Task: estimate the r2SCAN result for a (001) slab of B24CMg2 [#118] (top layer Mg, then 2 B, from the bulk band edges).
Answer: ionization potential 5.3 eV

Task: estimate the r2SCAN+U result for the (10-2) surface of MgFe(CO3)2 [P-1] (ending in 2 O over MgFeC2O2, from the bulk band edges).
Answer: ionization potential 5.9 eV

Task: estimate the HSE06 result for a (110) slab of AgInMg2Se4 [#121] (top layer AgInSe2, then Mg2Se2, from the bulk band edges).
Answer: ionization potential 6.5 eV

Q: What does HSE06 give for a (100) slab of BaCrO8P2 [#12] (top layer O, then O, from the bulk band edges)?
A: The ionization potential is 8.6 eV.

Task: estimate the r2SCAN result for a (10-10) slab of Ba2O2SeTeZn2 [#156] (top layer a half-occupied layer of Zn2O2, then BaTe, from the bulk band edges).
Answer: ionization potential 4.3 eV

Task: estimate the HSE06 result for a (001) slab of scheelite-type GdO4V (top layer 2 O, then GdV, from the bulk band edges).
Answer: ionization potential 8.2 eV

Q: What does HSE06 give for the (010) surface of KMgPO4·H2O [Pmn21] (ending in K over O, from the bulk band edges)?
A: The ionization potential is 6.0 eV.

Q: What does HSE06 give for a (11-23) slab of huntite-type B4Ga3O12Y (top layer O, then 2 O, from the bulk band edges)?
A: The ionization potential is 8.4 eV.

Q: What does r2SCAN give for a (102) slab of BeO2Zn [#122] (top layer O, then Zn2Be2O2, from the bulk band edges)?
A: The ionization potential is 6.7 eV.

Task: estimate the r2SCAN+U result for a (01-12) slab of Ba3Mn2O9Pt [#166] (top layer a half-occupied layer of O, then Ba, from the bulk band edges).
Answer: ionization potential 4.7 eV

Task: estimate the r2SCAN+U result for a (013) slab of BaCoNd2O5 [#71] (top layer CoO, then O, from the bulk band edges) (remark: 4f levels left out).
Answer: ionization potential 4.3 eV

Task: estimate the r2SCAN result for a (11-3) slab of La2NaO6Os [#14] (top layer O, then 2 O, from the bulk band edges).
Answer: ionization potential 4.7 eV

Q: What does HSE06 give for a (10-11) slab of AsF6K [#166] (top layer a half-occupied layer of K, then 2 F, from the bulk band edges)?
A: The ionization potential is 9.3 eV.

Task: estimate the HSE06 result for the (001) surface of Sr2Bi2O5 [P21/m] (ending in Bi over 2 O, from the bulk band edges).
Answer: ionization potential 5.2 eV

Task: estimate the r2SCAN result for a (010) slab of RhSSn [#14] (top layer SnS, then Rh, from the bulk band edges).
Answer: ionization potential 5.0 eV

Q: What does r2SCAN give for a (01-15) slab of Ge2Nb2Ru3 [#160] (top layer Nb, then Ru and Ge, from the bulk band edges)?
A: The ionization potential is 3.9 eV.